Calculated properties

compound; symmetry; case; theory; remark; result
TaC; Fm-3m; dissolved Ti, rich limits set by the pure elements or spontaneous vacancies, ignoring other compounds; RPBE on r2SCAN geometries; the same calculation in r2SCAN missed its lab check; "equilibrium activation energy of diffusion by Ta vacancies, from its most stable site (Ta-rich) 7.79 eV; equilibrium activation energy of diffusion by Ta vacancies, from its most stable site (C-rich) 7.37 eV"
TaN; P-6m2; dissolved Ti, rich limits set by the pure elements or spontaneous vacancies, ignoring other compounds; PBEsol on r2SCAN geometries; "the same calculation in r2SCAN missed its lab check; this route is in doubt"; "equilibrium activation energy of diffusion by Ta vacancies, from its most stable site (Ta-rich) 7.24 eV; equilibrium activation energy of diffusion by Ta vacancies, from its most stable site (N-rich) 4.57 eV"
Ta2N; P-31m; dissolved Mo, rich limits set by the pure elements or spontaneous vacancies, ignoring other compounds; r2SCAN; this method missed its lab check; "equilibrium activation energy of diffusion by Ta vacancies, from its most stable site (Ta-rich) 5.94 eV; equilibrium activation energy of diffusion by Ta vacancies, from its most stable site (N-rich) 4.40 eV"
tantalum hemicarbide; P-3m1; cobalt impurity atoms dissolved, chemical-potential range limited by precipitation of the pure elements or by vacancies forming spontaneously, without other compounds as competing phases; r2SCAN; this method missed its lab check; "equilibrium activation energy of diffusion by Ta vacancies, from its most stable site (Ta-rich) 7.76 eV; equilibrium activation energy of diffusion by Ta vacancies, from its most stable site (C-rich) 6.66 eV"
TaSi2; P6222; dissolved Ti, rich limits set by the pure elements or spontaneous vacancies, ignoring other compounds; r2SCAN; "this method missed its lab check; this route is in doubt"; "equilibrium activation energy of diffusion by Ta vacancies, from its most stable site (Ta-rich) 9.07 eV; equilibrium activation energy of diffusion by Ta vacancies, from its most stable site (Si-rich) 7.70 eV"